At the SevenNet-l3i5+D3(BJ) (machine-learned potential) level, rhombohedral YSc5In2N8 [R3m] shows an elastic constant C44 of 99.91 GPa, a Poisson's ratio (Hill average) of 0.261, a longitudinal speed of sound in a polycrystal of 7.724 km/s, a transverse speed of sound in a polycrystal of 4.395 km/s and an elastic Debye temperature of 635.0 K.
At the PBE+D4 level, tetragonal In3As2Sb [I-4m2] (remark: doubtful) shows an elastic constant C44 of 28.68 GPa, a Poisson's ratio (Hill average) of 0.308, a Vickers hardness (empirical estimate) of 3.289 GPa, a longitudinal speed of sound in a polycrystal of 3.767 km/s, a transverse speed of sound in a polycrystal of 1.985 km/s and an elastic Debye temperature of 210.7 K.
At the PET-OMat-S (machine-learned potential) level, rhombohedral PbSi5N8 [R-3m] shows an elastic constant C44 of 177.1 GPa.
At the SevenNet-l3i5 (machine-learned potential) level, trigonal HfZrCrN3 [P3m1] (remark: not the ground state) shows an elastic constant C44 of 81.82 GPa, a Poisson's ratio (Hill average) of 0.358, a longitudinal speed of sound in a polycrystal of 5.431 km/s, a transverse speed of sound in a polycrystal of 2.555 km/s and an elastic Debye temperature of 387.1 K.
At the PET-OMat-S (machine-learned potential) level, Ru4Pt [I4/mmm] shows an elastic constant C44 of 152.3 GPa, a Poisson's ratio (Hill average) of 0.270, a longitudinal speed of sound in a polycrystal of 5.740 km/s, a transverse speed of sound in a polycrystal of 3.220 km/s and an elastic Debye temperature of 440.6 K.
At the SevenNet-l3i5 (machine-learned potential) level, tetragonal RuCo2NiSi8 [P4/mmm] shows an elastic constant C44 of 54.92 GPa, a Poisson's ratio (Hill average) of 0.429, a longitudinal speed of sound in a polycrystal of 6.315 km/s, a transverse speed of sound in a polycrystal of 2.223 km/s and an elastic Debye temperature of 316.1 K.
At the MACE-MPA-0 (machine-learned potential) level, tetragonal ZrGeO4 [I-4m2] shows an elastic constant C44 of 46.61 GPa, a Poisson's ratio (Hill average) of 0.354, a longitudinal speed of sound in a polycrystal of 6.948 km/s, a transverse speed of sound in a polycrystal of 3.303 km/s and an elastic Debye temperature of 470.8 K.
At the LDA level, tetragonal GaBP2 [P-4m2] shows an elastic constant C44 of 100.8 GPa.